Computed values

- IrPt3Ge4 (1 0 -3) surface (P21/m): r2SCAN surface energy 1.4 J/m²